{"compound": "chalcopyrite zinc tin phosphide", "system": "Sc atom occupying a Zn lattice site, 1 out of 10", "method": "LDA", "computed widest gap near the Fermi level [eV]": 0.805, "computed gap between filled and empty levels [eV]": 0.000, "lab value": "undoped ZnSnP2 (I-42d): band gap = 1.45 eV (298 K)"}
{"compound": "Co7Ni2Cu", "space_group": "P3m1", "system": "Pd substituting for Ni (site 2 of 2), 25% Pd", "method": "r2SCAN+rVV10", "density of states within about 0.4 eV of the Fermi level [states/eV per atom]": 0.716, "spin polarisation near the Fermi level [%]": -62.05, "net spin moment of the cell [μB]": 27.45, "largest spin moment on one atom [μB]": 1.941}